First-principles data

crystal & space group & system & functional & remark & average electron effective mass [m_0] & lab value \\
\hline
In2O3 & Cmc21 & +3% biaxial strain in the (001) plane, other dimensions held & HSEsol & - & 0.28 & unstrained In2O3 (cubic, Ia-3): electron mass 0.3 m_e \\
Ba2BiTaO6 (barium bismuth tantalum oxide) & R-3 & - & DFT-PBEsol & - & 0.48 & - \\
BiNbO4 (bismuth niobium oxide) & Cmc21 & - & DFT (r2SCAN) & - & 0.90 & - \\
Sr2CN2F2 & P-3m1 & - & mTASK & - & 0.65 & - \\
HfTi7O16 & P1 & +1% uniaxial strain along [001] & DFT (r2SCAN) & - & 1.70 & - \\
AgCoCl3 (silver cobalt chloride) & Cmc21 & - & r²SCAN+D3(BJ) & doubtful & 3.36 & - \\
YScGaN3 & Imm2 & at 7.5 GPa & DFT-PBEsol & - & 0.33 & - \\
Be2ZnCd2SSe4 & Cc & P1-type order, 58% pairs of dissimilar atoms & DFT-PBEsol & - & 0.15 & - \\
weberite-type Na2NiCrF7 & - & -0.5% (001) biaxial strain & DFT (r2SCAN) & - & 2.47 & - \\
GaLuO3 (gallium lutetium oxide) & R3m & constrained to the GaInO3 lattice & DFT-PBEsol & - & 0.26 & - \\
CH8N4O4Te & P-1 & - & HSE06+D3(BJ) & - & 0.96 & - \\
MgZn5S4Se2 & P3m1 & at 2 GPa & AK13 & - & 0.30 & - \\
chalcopyrite CuAlS2 & I-42d & - & DFT (r2SCAN) & - & 0.43 & electron mass 0.12 m_e (single crystal, exciton reflectivity analysis) \\
Al2Ga2SSe5 & Cm & - & MS1 & doubtful & 0.49 & - \\
RbNa2MnO4 & I-4 & - & DFT-PBEsol & doubtful & 2.64 & - \\
C10H4N2S2 & P21/c & - & rVV10 & - & 2.39 & - \\